Calculations on trigonal TaNbPt2Se6Te2 [No. 156] with rVV10 yield a DOS within ~0.4 eV of E_F of 0.402 states/eV per atom.

Calculations on HgSnBi2 [P42/mmc] with r2SCAN+SOC yield a DOS within ~0.4 eV of E_F of 0.536 states/eV per atom.

With HISS+SOC, we obtain for BaSrCo2Rh4In8 [P2/m] (remark: doubtful: the run may have ended in a false, metastable or unconverged electronic or spin state) a DOS within ~0.4 eV of E_F of 0.384 states/eV per atom.

Calculations on rhombohedral In2BiSe (indium bismuth selenide) [No. 166] with DFT-PBEsol yield a DOS within ~0.4 eV of E_F of 0.449 states/eV per atom.